Simulation summary

Calculations on Pt$_5$Co$_3$ [P4/mmm] with DFT-PBEsol yield a net magnetic moment of 0.94 μB per atom.
With r²SCAN+D3(BJ), we obtain for BTe$_3$O$_3$F$_{15}$ [P6$_3$/m] (+3% biaxial strain in the (0001) plane, other dimensions held) an energy relative to the unstrained cell of 2.951 meV/atom and a mean in-plane stress, positive in tension of 0.960 GPa.
With DFT-r2SCAN, we obtain for CrTi$_4$N$_4$ [I4/m] (+1.2% biaxial strain in the (001) plane) a density of states within about 0.2 eV of the Fermi level of 0.497 states/eV per atom, a spin polarisation near the Fermi level of -16.09 %, a largest spin moment on one atom of 2.267 μB, an energy relative to the unstrained cell of 3.698 meV/atom and a mean in-plane stress, positive in tension of 3.705 GPa.
Calculations on Zr4NbCN4 [R3m] with DFT-r2SCAN yield a volume of 12.0 Å³ per atom.